DFT results

When tetragonal Ta<sub>3</sub>NbRu<sub>4</sub> (#139) is calculated with optB88-vdW (remark: doubtful: it includes the strain energy of another functional's geometry), the energy of mixing from TaRu and NbRu in the P4/mmm structure is 0.058 meV/atom.